Computed values

formula  symmetry  case  theory  remark  basal-plane resistivity due to electron-phonon scattering at 300 K [μΩ-cm]  ρ$_{ph}$(300 K) along c [μΩ-cm]  electron-phonon coupling strength λ  electronic mean free path at T = 300 K [nm]
trigonal As2 C2 Ti3 V1  P3m1, #156  with the lattice vectors of Ti$_{3}$VC$_{2}$Sb$_{2}$  PBEsol  -  31.69  69.03  0.463  4.524
SrAgCuGe2  I-4m2  -  r2SCAN  -  16.18  8.842  0.346  11.28
tetragonal Cu5 Pt1  P4/mmm, #123  -  r2SCAN  -  3.449  3.306  0.163  26.75
tetragonal B2 Ta2 V1  P4/mbm, #127  with the lattice vectors of VMo$_{2}$B$_{2}$  PBEsol  -  7.616  5.198  0.146  21.54
tetragonal Mo5 W1  P4/mmm, #123  with the lattice vectors of Ta$_{5}$W  PBEsol  -  9.854  10.66  0.510  8.759
hexagonal Mo1 Rh5  P$\bar{6}$2m, #189  -  r2SCAN  -  20.47  12.68  0.393  5.286
hexagonal La1 Pt2 Zn3  P6/mmm, #191  with the lattice vectors of SrPt$_{2}$Zn$_{3}$  r2SCAN  -  30.42  7.087  0.388  9.306
D019 YAl$_{3}$  -  -  PBEsol  -  24.59  11.61  0.287  10.39
hexagonal As1 Au1 C2 Mo4  P$\bar{6}$m2, #187  -  r2SCAN  doubtful  95.13  139.5  1.510  1.294
cubic C3 Ge1 Si4  P$\bar{4}$3m, #215  biaxially strained by -3% in the (001) plane  PBEsol  -  35.45  42.42  0.263  11.74
hexagonal Mo1 N1  P6$_{3}$/mmc, #194  external pressure of 3 GPa  r2SCAN  -  12.90  53.95  0.712  4.827
hexagonal Al1 Nb1 Pd1  P6$_{3}$/mmc, #194  -  PBEsol  -  69.21  17.58  0.716  2.812
hexagonal In3 Ir2 Ti3  P$\bar{6}$2m, #189  -  r2SCAN  doubtful  85.59  36.37  0.207  7.317
tetragonal Cu1 La1 Ni1 Si2  I$\bar{4}$m2, #119  -  r2SCAN  -  17.31  10.70  0.327  9.077
tetragonal Ca1 Mg1 Y1 Zn1  P4mm, #99  -  r2SCAN  -  42.56  39.16  0.432  5.006
tetragonal Ir3 W2 Zn1  P4/mmm, #123  -  r2SCAN  -  8.302  11.66  0.372  13.11